Computed values

According to PBEsol on r²SCAN geometries, W on Ni's site in amorphous Ni60Nb40 (mean over sites) (remark: not checked against measurements; a learned potential made the glass; only 1 site gave a value; sites were chosen for an easy hop of the host's atom) has a binding energy with an adjacent nickel vacancy, positive when binding is favorable of -0.17 eV and a barrier to jump into a neighbouring Ni vacancy of 0.06 eV.
At the rev-vdW-DF2 level, *NH3 → *NH2 + *H on CH*-precovered Ru(0001), 9.8 CH* nm⁻² (slab cell with a surface area of 1.02 nm²) (remark: this method missed its lab check on clean surfaces' barriers; the barrier may be too high, as the path starts above the reactants' lowest state) shows an energy barrier for the surface reaction from the adsorbed initial state of 1.25 eV, an E_a,rev (from separately adsorbed products) of 1.35 eV and an E_TS(covered) − E_TS(clean), both relative to the gas phase of 0.16 eV.